DFT results

R-3 CaPtF6(01-12) on R-3m Sr3V2O8(01-12), fit 2
functional: r2SCAN+rVV10 with HSE06 band edges
valence offset (film less substrate): -1.19 eV
conduction offset (film less substrate): -1.77 eV

I41/a SrMoO4(101) on Fd-3m Ge(111), fit 3
functional: r2SCAN+rVV10 with HSE06 band edges
valence offset (film less substrate): -4.13 eV
conduction offset (film less substrate): 0.383 eV

R-3m Bi2Se3 (0001) with a R-3m TlBiS2 (0001) overlayer
functional: r2SCAN+rVV10 with HSE06 band edges
valence offset (film less substrate): 1.27 eV
conduction offset (film less substrate): 1.44 eV

I-42d CuInSe2 (110) with a F-43m BeTe (110) overlayer
functional: r2SCAN+rVV10 with HSE06 band edges
valence offset (film less substrate): -0.00406 eV
conduction offset (film less substrate): 1.64 eV

Fd-3m Ge (110) with a R-3m CuAlO2 (01-12) overlayer, fit 2
functional: r2SCAN+rVV10 with HSE06 band edges
valence offset (film less substrate): -1.58 eV
conduction offset (film less substrate): 1.25 eV

Fm-3m NaCl (100) with a P4/nmm SnO (001) overlayer
functional: r2SCAN+rVV10 with HSE06 band edges
valence offset (film less substrate): 3.34 eV
conduction offset (film less substrate): -3.10 eV

Pm-3m K3OI(100) on C2/c BiVO4(010)
functional: r2SCAN+rVV10 with HSE06 band edges
valence offset (film less substrate): 0.634 eV
conduction offset (film less substrate): -0.150 eV

P4_2/nmc HgI2 (001) with a P-3m1 Er2O2Se (0001) overlayer
functional: r2SCAN+rVV10 with HSE06 band edges
remark: 4f levels left out
valence offset (film less substrate): 1.42 eV
conduction offset (film less substrate): 2.62 eV

P6_3/mmc MoSe2 (0001) with a F-43m GaN (111)B overlayer, fit 2
functional: r2SCAN+rVV10 with HSE06 band edges
valence offset (film less substrate): -0.254 eV
conduction offset (film less substrate): 1.35 eV

I4_1/a AgTcO4 (112) with a R-3m BaSiF6 (10-10) overlayer
functional: r2SCAN+rVV10 with HSE06 band edges
valence offset (film less substrate): -2.52 eV
conduction offset (film less substrate): 5.28 eV

Pna2_1 CdP2 (110) with a F-43m BN (110) overlayer, fit 3
functional: r2SCAN+rVV10 with HSE06 band edges
valence offset (film less substrate): -2.59 eV
conduction offset (film less substrate): 1.08 eV

I41/a HfGeO4(112) on F-43m AlSb(110)
functional: r2SCAN+rVV10 with HSE06 band edges
valence offset (film less substrate): -3.69 eV
conduction offset (film less substrate): 0.996 eV